GGA-PBE gives sodium peroxide (Immm, no. 71) (-3.6% biaxial strain parallel to (010)) a hole mass (harmonic mean over directions) of 2.725 m_e, an energy relative to the unstrained cell of 11.96 meV/atom and a mean in-plane stress, positive in tension of -3.858 GPa.